{"formula": "AlMn2B2 MAB phase", "case": "+1% biaxial strain in the (001) plane", "xc": "r²SCAN", "longest B–X distance (X = first-shell neighbor) [Å]": 1.754, "strain along the (001) plane normal [%]": -0.383}
{"formula": "rhombohedral Nb2TiB6", "sg": "R-3m", "xc": "PET-OMAD-S (machine-learned potential)", "formation enthalpy [eV atom⁻¹]": -0.91}
{"formula": "monoclinic ScPO4", "sg": "P21/c", "xc": "MGGAC", "me* [m_0]": 1.52}
{"formula": "Ba4Po3Te", "sg": "Pm-3m", "xc": "HSE06", "hole effective mass (harmonic mean over directions) [m_0]": 0.334, "arithmetic mean of the Voigt and Reuss shear moduli [GPa]": 16.24, "Young's modulus (Voigt–Reuss–Hill average) [GPa]": 40.78, "maximum zone-centre vibrational frequency of the computational cell [cm-1]": 90.30, "formation energy referenced to the Fm-3m phases of BaPo and BaTe [meV per atom]": 2.948, "Poisson's ratio (Voigt–Reuss–Hill average)": 0.256}